Simulation summary

MACE-MPA-0 (machine-learned potential) run on CoPdGe4 in R-3m, no. 166, Ga_Co, 1 in 4 finished: energy of substitution = 0.94 eV